Simulation summary

At the r2SCAN level, cadmium on the hafnium site in m-HfO2 (defect charge of -2) (remark: such values missed their lab check) shows an initial-state O 1s core-level shift ΔE_B with respect to the perfect crystal for the atom at 3.6 Å from the defect centre of -0.42 eV.